G0W0 with spin-orbit coupling gives Cd3Se2S [#156] a calculated band gap of 1.70 eV.
HSE predicts that NiFeO(PO4) [#62] has a calculated band gap of 3.54 eV.